Crystal	Theory	Result
gas-phase proton-transfer ligand exchange between MoO2I2 and HN(CH3)2 forming MoO2(N(CH3)2)I + HI	ωB97X-D3(BJ)	length of the first reactant's molybdenum–iodine bond undergoing reaction 2.57 Å; Mayer's bond order for the reacting molybdenum-iodine bond in the first-listed reactant 1.12; Hirshfeld charge of Mo in the first reactant 0.75 e; H–N bond length (reacting bond, second reactant) 1.01 Å; H–N Mayer bond order in the second reactant (reacting bond) 0.98
protolytic elimination of HCl from MoCl3I2 + HI to form MoCl2I3 in the gas phase	ωB97X-D3(BJ)	newly formed Mo–I bond distance in product 1 2.59 Å; MBO of the newly formed Mo–I bond in product 1 1.27; q_Hirshfeld(Mo) in product 1 0.47 e; interatomic distance R(H-Cl) of the newly created bond in the second product 1.28 Å; Mayer bond order between the newly bonded H and Cl atoms in the second product 0.99